First-principles data

PBEsol on HSE06 geometries gives a Ta atom occupying an Al lattice site in 2H-aluminium nitride (charge -1, spin 3/2, about Cs symmetry, nucleus: Al with 4 N at 1.85 to 1.91 Å, 3.34 Å from the atom with the most spin) (remark: sensitive to the k-mesh) a quadrupole coupling eQVzz/h of ²⁷Al of -3.44 MHz and a net spin on the atom (in its Voronoi cell) of 0.022 electrons.
r2SCAN with a full core hole predicts that an O atom (neighbours Zn at 1.92 Å (which has 4 O), Zn at 1.93 Å (4 O), Zn at 1.98 Å (4 O), Zn at 2.11 Å (5 O)) in a-InZnO (In:Zn = 1:5) (defect-free, quenched sample 6, 1 eV broadening, energy scale calibrated to ZnO's measured peak) (remark: such values missed their lab check; a learned potential made the glass) has an onset of the O K-edge absorption (where the cross-section reaches 0.25 Mb) of 531.79 eV, a centroid of the O K-edge absorption (over 528 to 548 eV) of 538.63 eV, a peak energy of the O K-edge absorption (1st of 4 peaks) of 534.5 eV, a peak energy of the O K-edge absorption (2nd of 4 peaks) of 537.5 eV, a peak energy of the O K-edge absorption (3rd of 4 peaks) of 540.3 eV and a peak energy of the O K-edge absorption (4th of 4 peaks) of 546.0 eV.
optB88-vdW//rev-vdW-DF2 predicts that adsorbed Al(CH3)2Cl on the Al-terminated ZrAl3(110) slab in the D0₂₃ structure (remark: the same calculation in rev-vdW-DF2 missed its lab check; some starts fell apart, so it may be short-lived) has an adsorption energy (negative if bound) of -1.42 eV and a formation energy (against Al(s), CH4(g), HCl(g) and H2(g)) of -1.49 eV.
r2SCAN on r2SCAN+rVV10 geometries gives a slab model of the orthorhombic Pca21 Hf0.5Zr0.5O2 (010) surface (free-standing, 6 cation layers) (polar axis c, Hf and Zr in alternate planes, 2×1 cell, bare, doped with 2 Y for Hf and 1 O vacancy per 53 Å² cell, dopants in the outermost cation layer) (remark: not checked against measurements) a solution energy (taking up bixbyite Y2O3 and giving off monoclinic HfO2) of -0.054 eV per Y and a change on doping in the vacuum-level step (face near the dopants minus far face) of -1.67 eV.
harmonic transition-state theory on rev-vdW-DF2 gives the reaction NiHCl* + H* → NiCl* + H2* on Ni(111) (remark: this method missed its lab check on barriers) a log10 of the forward rate constant in s⁻¹ (200 °C, per site at unit coverages) of 3.2, a log10 of the forward rate constant in s⁻¹ (300 °C, per site at unit coverages) of 5.1, a log10 of the forward rate constant in s⁻¹ (400 °C, per site at unit coverages) of 6.5 and a log10 of the backward rate constant in s⁻¹ (300 °C, per site at unit coverages) of 12.5.
PBEsol on rescaled r2SCAN geometries predicts that cleavage through a sheet of interstitial Cu in the (10-10) plane of GaN (gallium(III) nitride) (P6_3mc) (wurtzite structure, 1.51 Cu per nm² or 1 per 4 primitive cells of the plane, neutral cell, cut between atomic planes 1.84 Å apart, with Ga and N outermost on both sides) (remark: not checked against measurements; may be of another magnetic state) has a change in the relaxed work of separation per Cu atom (its segregation energy from the crystal to the new surface, negative if it embrittles) of -3.54 eV, a relative change in the relaxed work of separation (from the pure crystal's) of -24.1 % and a relaxed work of separation (both faces together) of 2.69 J/m².
CCSD(T)//ωB97X-D3(BJ) predicts that the gas-phase dissociation GaCl3(NCMe) → GaCl2(NCMe) + Cl (NCMe: acetonitrile) (remark: not checked against measurements) has a bond dissociation energy at 0 K of 4.49 eV.
HSE predicts that the N-Zn pair (N_O–Zn_Sn) in rutile stannic oxide (P4_2/mnm) (charge +2, spin 1/2, about C1 symmetry, nucleus: Zn with 3 O at 1.86 to 1.91 Å and 1 N at 2.17 Å, part of the defect, 2.17 Å from the atom with the most spin) (remark: the isotropic part lacks core polarization) has a principal ⁶⁷Zn hyperfine value (smallest in size) of -3.36 MHz, a principal ⁶⁷Zn hyperfine value (middle in size) of -4.34 MHz and a principal ⁶⁷Zn hyperfine value (largest in size) of 10.3 MHz.
RPBE//rev-vdW-DF2 predicts that the reaction cyclo[CH2CH2CHCHCH]* → CpH* + H* on Al/Cu-terminated η2-CuAl(001) (axes b < c < a) (remark: not checked against measurements) has a reaction energy (each species adsorbed separately) of 0.21 eV.
r2SCAN-D4/SMD//B3LYP-D4 gives the reaction of H3PO4 with AlCl2(H2O)–PH2 (model compound for AlP) that cleaves the Al–P linkage in aqueous solution (3 further explicit waters, etchant at 1 mol/L, a path on which the metal first binds the new group) (remark: this method missed its lab check; no saddle was found, so a constrained structure stands in for it; in ωB97M-V/SMD it lies below a neighboring minimum, so is no barrier from that side; includes the metal's uptake of water; the metal may hold too few waters) a Gibbs energy of the fourth transition state relative to the separated reactants (Al-P breaks, 25 °C) of -100.4 kJ/mol.
TASK on r2SCAN geometries predicts that V-substituted SiGe (F-43m, 3.12% V occupancy on the Si site, 7.3×10²⁰ cm⁻³) (ordered alloy, periodic array of neutral dopants, at the undoped r2SCAN lattice, no spin-orbit coupling) (remark: not checked against measurements) has a number of free holes per dopant of 1.
optB88-vdW on rev-vdW-DF2 geometries predicts that an ordered monolayer of the alkene C20H40 (Ge-H* + R-CH=CH2 → Ge-CH2CH2R*, R = octadecyl) on Ge(111) with every atop Ge site capped by one H atom (4.81 molecules per nm², 2 per cell) (remark: not checked against measurements) has a reaction energy per molecule (from the uncoated surface and the gas, negative if favourable) of -3.51 eV.